## 2H-tungsten(IV) selenide, Ge incorporated on the W sublattice
DD-RSH-CAM results
ε(2-/1-) − Ev: 0.89 eV
Ec − ε(2-/1-): 0.62 eV

## amorphous indium gallium oxide (3:1 In:Ga) with one O replaced by N, O site, originally CN = 4 with r(Ga–O) = 1.84, 1.98 Å and r(In–O) = 2.24, 2.43 Å
r2SCAN meta-GGA results
remark: a learned potential made the glass; not checked against measurements, and a related check on crystals missed; one site in one model
ε(1-/1+) − Ev: 1.11 eV

## Ni on Se's site in free-standing monolayer 2H-MoSe2
dielectric-dependent range-separated hybrid r²SCAN results
remark: the defect holds the carrier little better than the perfect sheet does; a charge is only barely stable; such values missed their lab check
ε(2-/1-) − Ev: 2.41 eV
Ec − ε(2-/1-): 0.02 eV
ε(-1/-2) − E_vac: -3.57 eV

## trigonal Te (P3121), interstitial Na
DD-RSH-CAM + a hydrogenic model with r²SCAN's band mass results
remark: an unsure finite-size correction; a lower state may be missing; spin-orbit coupling matters here, and is left out; this method missed its lab check
ε(0/1+) − Ev: 0.44 eV
Ec − ε(0/1+): 0.00 eV